Calculated properties

| compound | space group | case | method | result |
|---|---|---|---|---|
| GaSbSe | No. 62 | wavelength: 850 | HSE06 with independent particles | independent-particle optical dielectric constant from the HSE06 band structure 10.44 |
| KUS3 | No. 62 | - | r2SCAN | largest local moment 1.15 μB; magnetization 0.00 T; energy of the lowest non-ferromagnetic order relative to the ferromagnetic state -4 meV per magnetic atom |
| PdSe | No. 84 | - | r2SCAN | rigidity modulus 25 GPa; elastic modulus 69 GPa |
| Cu2ZnSnSe2S2 | Fmm2 | - | HSE06 | calculated minimum direct band gap 0.91 eV; D_calc 5.09 g cm⁻³; formation energy with respect to competing phases 11 meV per atom |